PaMo<sub>2</sub>O<sub>8</sub> (Cm) by hybrid DFT (HSE06) → sizes of the largest moments within atomic spheres (Mo) 0.38 μB
V<sub>2</sub>MoIn (P4/mmm) by DFT (r2SCAN) → reflectance (450 nm) 56 %, reflectance (550 nm) 57 %, reflectance (633 nm) 56 %, reflectance (650 nm) 56 %
Ho2O2Se (P-3m1) by hybrid DFT (HSE06) (remark: 4f levels left out) → calculated least direct gap 3.28 eV
NaPu2F7 (R-3m) by r2SCAN+U → sizes of spin moments (with spin-orbit coupling, Pu) 4.16 μB
Zr<sub>6</sub>Zn<sub>5</sub>Ga (Immm) by DFT (r2SCAN) → electrons per atom (filled shells, Zr 4d) 3.4, band centre from the Fermi level (filled shells, Zr 4d) -2.01 eV, electrons per atom (filled shells, Zn 3d) 9.9, band centre from the Fermi level (filled shells, Zn 3d) -7.57 eV, electrons per atom (filled shells, Ga 4s) 1.2, band centre from the Fermi level (filled shells, Ga 4s) -7.04 eV
C15 ThIr<sub>2</sub> by DFT (r2SCAN) → plasma frequency 4.13 eV, rms Fermi velocity 3.35 ×10⁵ m/s, resistivity times mean free path 10.4 ×10⁻¹⁶ Ω m²
Ti<sub>3</sub>Cr<sub>8</sub>Al (R3m) by DFT (r2SCAN) → colour CIELAB (L*) 85, colour CIELAB (a*) -1, colour CIELAB (b*) 4, colour CIELAB (C*) 4
V8Ga3 (C2/m) by DFT (r2SCAN) → net magnetic moment 0.00 μB/atom